Computed values

HSE06 predicts that Ag on Si's site in α-quartz SiO2 in P3221 (charge +1, spin 1, about C1 symmetry, nucleus: Si with 4 O at 1.59 to 1.70 Å, 1.7 Å from the atom with the most spin, mean of 2 alike) (remark: a lower, rearranged state exists; may be spin-contaminated; the isotropic part lacks core polarization) has an isotropic hyperfine constant a(²⁹Si) of 17.2 MHz and an anisotropic ²⁹Si hyperfine constant b (A∥ = a + 2b) of -0.55 MHz.
binary-encounter-Bethe (BEB) theory on G0W0 levels//ωB97X-D3(BJ) predicts that gaseous Ru(CO)2(PF3) (name: dicarbonyl(trifluorophosphine)ruthenium) (remark: not checked against measurements) has an electron-impact ionisation rate coefficient for Maxwellian electrons at kT = 2 eV of 7.8e-16 m³/s, an electron-impact ionisation rate coefficient for Maxwellian electrons at kT = 3 eV of 4.7e-15 m³/s, an electron-impact ionisation rate coefficient for Maxwellian electrons at kT = 5 eV of 2.5e-14 m³/s and an electron-impact ionisation rate coefficient for Maxwellian electrons at kT = 10 eV of 1.2e-13 m³/s.
r2SCAN+rVV10 gives the reaction Ge-Se + HCl → Ge-Cl + H-Se of one molecule with one Ge-Se bond in amorphous GeSe (mean over 3 typical bonds) (remark: this method missed its lab check on reaction energies; a learned potential made the glass; many such bonds gave no path; at some sites the attacked bond doesn't fully break) an energy of the product minus that of the free molecule plus the empty glass of 0.82 eV.
r2SCAN+rVV10//rev-vdW-DF2 gives N loss from CH3C(CH2)(CH3)N* to give CH3C(CH2)CH3* and N* on the Si-terminated (110) facet of Mo3Si already carrying 14.8 Si adatoms per nm² (supercell area of 1.35 nm²) (remark: not checked against measurements; the surface itself rearranges; an adsorbed state may be short-lived; the layer rearranges into a higher form than its reference, and a lower one may exist; the layer rearranges into a lower form than its reference; the layer has a lower arrangement that the search missed) a reaction energy at infinite separation of the adsorbed species of -0.42 eV.